{"formula": "solid Ru(C20H28) (C20H28 has SMILES CC(C)(C)C([c-]1cccc1)C([c-]1cccc1)C(C)(C)C)", "case": "Pbca molecular crystal, 8 f.u. per primitive cell", "xc": "r²SCAN+rVV10//rev-vdW-DF2", "remark": "the same calculation in rev-vdW-DF2 missed its lab check on differences between like compounds", "static energy of sublimation ΔE_sub, phonons and molecular vibrations excluded [kJ mol⁻¹]": 134.5, "enthalpy of sublimation at 298 K, estimated as the static sublimation energy minus 2RT [kJ mol⁻¹]": 129.5}
{"formula": "the reaction SiH3Cl* → SiH3* + Cl* on Si-terminated tetragonal MoSi2(112) precovered with 4.0 N(CH3)2 per nm²", "case": "1.24 nm² cell", "xc": "harmonic transition-state theory on RPBE//rev-vdW-DF2", "remark": "the barrier may be too low, as DFT didn't follow the whole path; the reactant is unbound in this method, so this means little", "200 °C forward rate constant, log10(k/s⁻¹)": -8.3, "300 °C forward rate constant, log10(k/s⁻¹)": -4.7, "400 °C forward rate constant, log10(k/s⁻¹)": -2.2}
{"formula": "near-interfacial V_O defect with one N atom added, a-ZrO2 on a-Al2O3", "case": "at a depth of 0.1 Å in amorphous Al2O3 from interface 1", "xc": "HSE06", "remark": "one site in one model; includes a wider rearrangement of the stack; this method missed its lab check", "thermodynamic charge-state transition energy (+1/-1) measured from the valence band top of amorphous ZrO2 [eV]": 2.49}
{"formula": "cobalt", "sg": "Fm-3m", "case": "Br interstitial, FM, another low-lying configuration, Br replaces one Co and ejects it, 9-fold Co coordination of Br, host Co off-lattice, 0.48 Å from the nearest perfect-lattice Co site", "xc": "RPBE", "Br Bader charge [e]": -0.47, "bromine atomic volume V from Bader partitioning [Å^3]": 15.7, "μ(Br) [μB]": 0.09, "total magnetic moment difference M_defect − M_perfect [μB]": -1.9}
{"formula": "gaseous MoCl(NCMe)2⁺", "case": "quintet, rearranged, cation of: bis(acetonitrile)chloromolybdenum", "xc": "PBE0-D3(BJ)//ωB97X-D3(BJ)", "quintet-to-triplet electronic energy change [eV]": 0.39}
{"formula": "hydrogen-occupied oxygen vacancy (one H) in a-In-Sn-Zn-O, metal atomic ratio In:Sn:Zn = 4:1:1", "xc": "HSE06", "remark": "a learned potential made the glass; not checked against measurements", "standard deviation over vacancy sites of the energy change per H on trapping H from H2 gas, charge 0 for the empty and +1 for the filled vacancy, Fermi level at the conduction band minimum (CBM) [eV]": 0.29, "standard deviation over vacancy sites of the energy change per H on trapping H from H2 gas, charge +2 for the empty and +1 for the filled vacancy, Fermi level at the conduction band minimum (CBM) [eV]": 0.47}
{"formula": "hydrogen interstitial close to the amorphous Al2O3/amorphous Si3N4 interface", "case": "d = 0.5 Å from interface 2 into a-Al2O3, bonding: 1 O (q = +1), 2 Al (q = -1)", "xc": "HSE06", "remark": "one site in one model; the H stays a proton, with its electrons on the stack's own atoms; its depth differs with its charge; this method missed its lab check", "effective Hubbard correlation energy U of the defect at charge 0 [eV]": -1.24}
{"formula": "α-cristobalite SiO2(101) with 4.9 single silanols per nm²", "case": "C atom (in C12H21O5Ti; bonded to 3 H and O; one of 2 alike) of the adsorbed product of the step O-Ti(C5Me5)(OMe)2* + O3 → O-Ti(OMe)2(C5Me5O3)* (earlier: Ti(C5Me5)(OMe)3 binds at O-H and loses OMe as MeOH), coverage 0.61 per nm²", "xc": "PBEsol ΔSCF on r²SCAN+rVV10 geometries", "remark": "its lab check passed, but had no case like this; the product may have lower forms", "BE(C 1s) relative to E_vac of the surface prior to adsorption (single-line experimental calibration) [eV]": 291.75}
{"formula": "fluorinated wurtzite ZnO(10-10) with 11.9 F per nm²", "case": "surface F atom (bonded to Zn; 2.4 Å below the adsorbate-free surface's top heavy atom) beside reacted SiCl4 (split into Cl3Si (on O) and Cl (on Zn)), surface coverage 0.75 nm⁻²", "xc": "r²SCAN+rVV10", "remark": "the surface is metastable, as it has a lower form; other products may be lower", "fluorine–zinc bond length [Å]": 2.06}
{"formula": "the transition state of the gas-phase ligand exchange MoO2Cl2 + SiF4 → MoO2ClF + SiClF3", "case": "singlet path", "xc": "ωB97X-D3(BJ)", "Mo···Cl separation in the bond undergoing cleavage [Å]": 2.43, "breaking-bond Mo-Cl MBO": 0.65, "Si···F separation in the bond undergoing cleavage [Å]": 1.74, "breaking-bond Si-F MBO": 0.74, "incipient Mo–F bond distance [Å]": 2.19, "Mayer bond order (MBO) of the Mo–F bond being formed": 0.25}
{"formula": "copper", "sg": "Fm-3m", "case": "F randomly substituted for Cu, 5.8 defects per 100 lattice sites", "xc": "GGA-PBEsol", "remark": "many defects may have changed form on relaxing", "typical F–F nearest-neighbor distance [Å]": 2.55, "typical dNN(F→Cu) [Å]": 2.17, "typical Cu–Cu nearest-neighbor distance [Å]": 2.49}
{"formula": "Si–O bond cleavage in Si(OH)3-OSiH3 (a cluster model of SiO2) by H3PO4 in aqueous solution", "case": "microsolvated by 6 extra waters, 1 mol/L etchant, associative route", "xc": "r²SCAN-D4/SMD//B3LYP-D4", "remark": "this method missed its lab check; a structure keeps a stray imaginary mode", "G(INT2, adduct) − G(separated reactants) at 25 °C [kJ mol⁻¹]": 56.9}